Calculated properties

Crystal	Case	Method	Remark	Result
bare ruthenium(0001)	reaction HfCp(NMe2)3 → C11H22HfN3* + H* (by C-H scission; HfCp(NMe2)3 = (cyclopentadienyl)tris(dimethylamido)hafnium) at a full inhibitor layer of trimethylamine (bound by NMe3 → C3H8N* + ½ H2; 3.2 per nm²), 1.57 nm² supercell	r2SCAN+rVV10	not checked against measurements; an unconfirmed saddle; the inhibitors move aside, over an unknown barrier	transition-state energy (relative to the separated reactants) 0.58 eV; activation barrier (from the adsorbed state) 1.46 eV; shift of the transition-state energy by the inhibitor (inhibited less uninhibited surface, each at its best site) 3.63 eV
P42/nmc tetragonal ZrO2 containing 6.25% cerium on the metal sites	coherent with the (111) plane of the polar phase at -2% biaxial strain, in its own most stable orientation, one SQS supercell (Zr30Ce2O64)	HSE06 on r2SCAN+rVV10 geometries	not checked against measurements	calculated band gap (counting any defect levels) 4.28 eV
gas-phase reaction Be(OiPr)2 → Be(OH)(OiPr) + propene	-	ωB97M(2)//PBE0-D3(BJ)	not checked against measurements	reaction enthalpy at 298 K 57.4 kJ/mol
gaseous Si(OEt)4	name: tetraethoxysilane (TEOS)	ωB97M-V without VV10//ωB97X-D3(BJ)	not checked against measurements	mean static electronic polarizability 20.2 Å³
regular O atom near the amorphous Al2O3/bixbyite In2O3(001) heterojunction	1.2 Å into the amorphous Al2O3 from interface 1, total charge +1, reaction: O-H → H on another O, sought towards the channel's middle	r2SCAN + transition-state theory with a kT/h prefactor	one path at one site in one model; not checked against measurements	log10 of the zero-point-corrected forward rate per second (at 125 °C) -1.7; log10 of the zero-point-corrected forward rate per second (at 400 °C) 4.5
amorphous phase of In-Ga-Zn-O with 2:1:1 cation stoichiometry	Ga atom (bonded to 4 O at 1.83 to 1.87 Å), quenched sample no. 5, free of defects	HSE06 on r2SCAN geometries	such values missed their lab check; a learned potential made the glass	quadrupole coupling C_Q of ⁷¹Ga 12.7 MHz
Mo(110), with half a layer of O in threefold hollows (2×1)	surface Mo atom (bonded to O, H and 10 Mo; 1.1 Å below the adsorbate-free surface's top heavy atom) beside intact adsorbed B2H6, coverage 0.89 per nm²	RPBE ΔSCF on r2SCAN+rVV10 geometries	its lab check passed, but had no case like this; at best metastable, as a reacted form is lower	core-level Mo 3d5/2 binding energy (from the Fermi level, calibrated to one measured line) 228.01 eV; core-level Mo 3d5/2 binding-energy shift (relative to the substrate's own line) 0.11 eV
amorphous form of InGaZnO4	O atom (of a hydroxyl; neighbours Zn at 2.02 Å (which has 5 O), Zn at 2.08 Å (4 O), In at 2.39 Å (6 O); H at 0.979 Å; 0.98 Å from the defect) at interstitial H (charge +1; as a hydroxyl; nearest metals Zn at 2.4 Å, Zn at 2.5 Å, Zn at 2.5 Å, In at 2.7 Å and Ga at 2.9 Å), 1 eV broadening, energies calibrated against the measured ZnO peak	r2SCAN with a full core hole	such values missed their lab check; a learned potential made the glass	onset of the O K-edge absorption (where the cross-section reaches 0.25 Mb) 533.54 eV; centroid of the O K-edge absorption (over 528 to 548 eV) 539.30 eV; peak energy of the O K-edge absorption (1st of 2 peaks) 535.4 eV; peak energy of the O K-edge absorption (2nd of 2 peaks) 537.4 eV
Si	interstitial Co atom (Co_{i}), charge +1, spin 1, about Td symmetry, nucleus: Si with 4 Si at 2.35 to 2.36 Å, 4.73 Å from the atom with the most spin, mean of 4 alike	PBEsol on HSE06 geometries	the isotropic part lacks core polarization	isotropic ²⁹Si hyperfine coupling a 0.65 MHz; axial ²⁹Si hyperfine coupling b (A∥ = a + 2b) -0.08 MHz
HCl adsorbate on the (0001) surface of α-quartz SiO2 with a geminal silanol coverage of 9.7 per nm²	not dissociated, surface concentration 0.70E14 cm-2	r2SCAN+rVV10	-	deformation energy of the surface 0.26 eV; deformation energy of the adsorbate 0.05 eV; interaction energy of the deformed adsorbate and surface -0.62 eV; nonlocal dispersion term of the adsorption energy -0.09 eV; zero-point energy change on adsorption 0.06 eV; highest harmonic wavenumber of the adsorbate 2223 cm-1
CHNH* → CH* + NH* on Si-terminated tetragonal MoSi2(112)	-	RPBE//rev-vdW-DF2	-	activation barrier from the adsorbed reactant 0.80 eV
second intermediate in the aqueous cleavage of the Si-O bond of Si(OSiH3)F2-OSiH3 (a cluster model of SiO2) by HF with H3PO4	3 further explicit waters, etchant at 1 mol/L, its parts already together, associative path; at this point: adduct	ωB97M-V/SMD//B3LYP-D4	-	Si-O Wiberg bond order (bond to the leaving group) 0.42; intrinsic atomic orbital charge on the central Si 2.02 e; intrinsic atomic orbital charge on the leaving O -0.87 e
oxygen vacancy in amorphous indium–zinc oxide (In:Zn atomic ratio 1:5)	-	HSE06 (relaxed in HSE06) + transition-state theory with r2SCAN prefactors	a learned potential made the glass; not checked against measurements	standard deviation over samples of the activation energy of the defect's diffusivity (charge +2, 100 to 400 °C) 0.26 eV
W(110) with 0.9 O per nm² on its terrace	etch step *WO2 + *O → WO3(g) (the W is an adatom, and takes O from the terrace), 1.13 nm² cell	r2SCAN+rVV10	not checked against measurements	reaction energy (to the separated products) 7.45 eV; reaction energy (to the adsorbed products, before desorption) 0.90 eV; desorption energy of the gaseous product 6.55 eV; reaction energy (to the adsorbed product in its lowest form found) 0.82 eV; desorption energy of the gaseous product (from its lowest adsorbed form found) 6.63 eV
ZrO2 (polar orthorhombic, No. 29) doped with Ga on 6.25% of cation sites and F on 3.12% of anion sites	zero stress, one Zr30Ga2O62F2 special quasirandom structure (SQS)	r2SCAN+rVV10	-	mean Bader charge of Ga 2.01 e; mean Bader charge of Zr 2.69 e; mean Bader charge of O -1.34 e; mean Bader charge of F -0.80 e
SiO2/Si3N4 stack (structure 2)	N atom (bonded to 3 Si at 1.75 to 1.79 Å; 1.8 Å from the defect's centre; 1.3 Å into the amorphous Si3N4 from the interface) at a Si dangling bond (backed by three N) (charge 0; spin moment 1 μB; 2.4 Å into the amorphous Si3N4 from the interface) in a stack	DFT-HSE06	one small model of the interface	intrinsic-atomic-orbital (IAO) charge of N (ground state) -1.08 e
neutral Cu atom interacting with a neutral Bi atom in vacuum	most stable electronic state found, E = 0 for the dissociated atoms	scalar-relativistic LDA	not checked against measurements	interaction energy (0.8 Å apart) 515.3 eV; interaction energy (0.9 Å apart) 317.8 eV; interaction energy (1 Å apart) 198.1 eV
bare copper(111)	RuO4 adsorbed on a full inhibitor layer of ethanethiol (bound by EtSH → C2H5S* + ½ H2; 6.1 per nm²), less one molecule per cell,, 1.48 nm² supercell	transition-state theory on r2SCAN+rVV10	not checked against measurements; the inhibitors move aside, over an unknown barrier; with estimated vibrations	Arrhenius activation energy of molecular desorption (250 °C) 3.00 eV; log10 of the prefactor of molecular desorption in s⁻¹ (250 °C) 17.0; log10 of the rate constant of molecular desorption in s⁻¹ (150 °C) -18.8; log10 of the rate constant of molecular desorption in s⁻¹ (250 °C) -11.9; log10 of the rate constant of molecular desorption in s⁻¹ (350 °C) -7.3
[CH3][N]1[SiH]2[N]([CH3])[C]12[CH3] adsorbed on Ir(111)	-	r2SCAN+rVV10//rev-vdW-DF2	the same calculation in rev-vdW-DF2 missed its lab check; a pose with a barely broken bond is lower; some starts fell apart, so it may be short-lived	adsorption energy (negative if bound) -4.61 eV; formation energy (against CH4(g), NH3(g), SiH4(g) and H2(g)) 1.60 eV
anion-substituted WZ AlN ([As] = 8.33% of anions)	variable-cell relaxation to zero stress, Al48N44As4 supercell	DFT (LDA)	-	longitudinal sound speed along c at open circuit 10.39 km/s
the reaction SiClI3* → SiI3* + Cl* on Si-terminated PtSi(011) (axes b < a < c)	-	harmonic transition-state theory on RPBE//rev-vdW-DF2	a pose with a barely broken bond is lower; the path may rise further; it probably has a faster way to split; only an estimate, as no saddle converged; the reactant is unbound in this method, so this means little	log10 of the forward rate constant in s⁻¹ (200 °C) 11.9; log10 of the forward rate constant in s⁻¹ (300 °C) 12.1; log10 of the forward rate constant in s⁻¹ (400 °C) 12.2
H interstitial in amorphous In-Ga-Zn-O (In:Ga:Zn = 2:2:1)	avg. over sites	HISS	a learned potential made the glass; not checked against measurements; some of its traps are shallow in r2SCAN, and may ionise in a larger cell	transition level below conduction band (+1/-1) -0.38 eV; transition level below conduction band (+1/-1, after any downhill hop at each charge) -0.38 eV
attack by HF(aq) on the SiON model cluster Si(NHSiH3)(OSiH3)(OH)-OSiH3 with rupture of the Si–O bond	3 additional explicit water molecules, 1 M etchant, associative mechanism	ωB97M-V/C-PCM//B3LYP-D4	this method missed its lab check	Gibbs energy of the reactant complex relative to the separated reactants (25 °C) 36.5 kJ/mol; Gibbs energy of the first transition state relative to the separated reactants (Si-F forms, 25 °C) 65.3 kJ/mol; Gibbs energy of the first intermediate relative to the separated reactants (adduct, 25 °C) 55.9 kJ/mol; Gibbs energy of the second intermediate relative to the separated reactants (adduct, 25 °C) 43.9 kJ/mol; Gibbs energy of the third intermediate relative to the separated reactants (adduct, 25 °C) 44.0 kJ/mol; Gibbs energy of the product complex relative to the separated reactants (25 °C) 17.3 kJ/mol
aqueous cleavage of the B-O bond of B(OH)2-OH by H2O2 (keeping its O-O bond)	3 additional explicit water molecules, 1 M etchant, associative mechanism	ωB97M-V/C-PCM//B3LYP-D4	this method missed its lab check; in ωB97M-V/SMD it lies below a neighboring minimum, so is no barrier from that side	Gibbs energy of the first transition state relative to the separated reactants (B-O forms and H transfer, 25 °C) 60.6 kJ/mol; Gibbs energy of the second transition state relative to the separated reactants (H transfer, 25 °C) 54.9 kJ/mol
neutral F atom interacting with a neutral Ta atom in vacuum	CM-frame energies, classical scattering off the repulsive wall of the lowest electronic state found	scalar-relativistic CCSD(T)	not checked against measurements	momentum-transfer cross section (at 100 eV) 2.89 Å²; momentum-transfer cross section (at 300 eV) 1.80 Å²; momentum-transfer cross section (at 1000 eV) 0.962 Å²; momentum-transfer cross section (at 3000 eV) 0.475 Å²
AlN	vacant Al site paired with a substitutional C impurity at the N site (Va_{Al}–C_{N}), charge -1, spin 1/2, about Cs symmetry, nucleus: N with 4 Al at 1.88 to 1.90 Å, 2.91 Å from the atom with the most spin, mean of 2 alike	DFT-HSE06	this charge is never the stable one	isotropic ¹⁴N hyperfine coupling a 3.42 MHz; axial ¹⁴N hyperfine coupling b (A∥ = a + 2b) 2.12 MHz; quadrupole coupling eQVzz/h of ¹⁴N -0.05 MHz; net spin on the atom (in its Voronoi cell) 0.035 electrons; net s spin on the atom (in its PAW sphere) 0.002 electrons; net p spin on the atom (in its PAW sphere) 0.026 electrons
amorphous phase of In-Ga-Zn-O with 2:3:1 cation stoichiometry	In atom (bonded to 5 O; 3.90 Å from the defect) at an O vacancy holding one H (charge -1; as H on metal; the missing O was bonded to 1 In and 2 Ga; nearest metals Ga at 1.8 Å, Ga at 1.8 Å, In at 2.1 Å, Ga at 3.6 Å and Ga at 3.6 Å)	HSE06 on r2SCAN geometries	such values missed their lab check, which had only other elements; a learned potential made the glass; it may ionize in a larger cell; metals trap two of the electrons, and in HSE06 such forms are almost never as stable as charge +1	quadrupole coupling C_Q of ¹¹⁵In -153 MHz
gas-phase dissociation Ga(NEt2)3⁻ → Ga(NEt2)2⁻ + NEt2	-	ωB97M-V//ωB97X-D3(BJ)	not checked against measurements	dissociation energy at 0 K 1.54 eV
a-HfO2 (6.7 OH/nm²)	surface Hf atom (bonded to 6 O, and to Cl of the adsorbate; 1.4 Å below the adsorbate-free surface's top heavy atom) beside reacted HCl (split into Cl (on Hf) and H (on O)), surface concentration Γ = 0.84 nm⁻²	r2SCAN+rVV10	one small patch, and a learned potential made the glass; other products may be lower	shortest bond length Hf-O 2.01 Å; longest bond length Hf-O 2.28 Å; bond length Hf-Cl (to the adsorbate) 2.53 Å
gaseous InH2I⁺	doublet, cation of: dihydridoiodoindium	ωB97X-D3(BJ)	-	zero-point energy 0.351 eV
amorphous In-Zn-O with In:Zn = 1:1	H atom (neighbours In at 1.84 Å (which has 4 O), In at 2.16 Å (4 O), In at 2.35 Å (5 O), In at 2.41 Å (5 O); nearest O at 2.50 and 2.56 Å) at an O vacancy holding two H (charge +2; as one H on metal and a hydroxyl; the missing O was bonded to 4 In; nearest metals In at 1.9 Å, In at 2.2 Å, In at 2.3 Å, In at 2.3 Å and Zn at 3.5 Å)	HSE06 on r2SCAN geometries	such values missed their lab check, which had only other elements; a learned potential made the glass	quadrupole coupling C_Q of ²H 0.038 MHz; field-gradient asymmetry η 0.10
gaseous AlEt2Cl	name: chlorodiethylaluminium	binary-encounter-Bethe (BEB) theory on Hartree-Fock orbitals with an ωB97M-V threshold	not checked against measurements	total electron-impact ionization cross section at 10 eV 0.0883 Å²; total electron-impact ionization cross section at 12 eV 0.443 Å²; total electron-impact ionization cross section at 15 eV 2.14 Å²; total electron-impact ionization cross section at 20 eV 6.26 Å²; total electron-impact ionization cross section at 30 eV 12.0 Å²; total electron-impact ionization cross section at 50 eV 16.5 Å²